crystal, symmetry, case, method, result
Bi4As2S3, "P-3m1, #164", "neutral missing S atom (3-fold site), periodic cell with 36 atoms", r²SCAN+D3(BJ), average outward displacement of the defect's nearest neighbors -0.035 angstrom; maximum host-atom displacement Δr_max 0.146 angstrom
(1 0 1)-oriented Ru2Ir3Zn surface, "P4/mmm, #123", 13.1 Å thick, HSE06, WF 4.59 eV